formula	system	theory	remark	⁶⁹Ga isotropic hyperfine coupling [MHz]	dipolar hyperfine coupling T(⁶⁹Ga) (A∥ = A_iso + 2T) [MHz]
α-gallium(III) nitride	Fe_Ga-O_N pair, charge 0, spin 2, about Cs symmetry, nucleus: Ga with 4 N at 1.91 to 1.96 Å, 3.2 Å from the atom with the most spin, mean of 2 alike	DD-PBE0 on HSE06 geometries	the isotropic part lacks core polarization	8.97	0.71